DFT results

Formula & Symmetry & Theory & Calculated least direct gap [eV] & Calculated band gap with spin-orbit coupling [eV] \\
\hline
Cs$_{2}$Cd$_{2}$Po$_{2}$S & C2/m & r2SCAN+rVV10 & 1.48 & 0.97 \\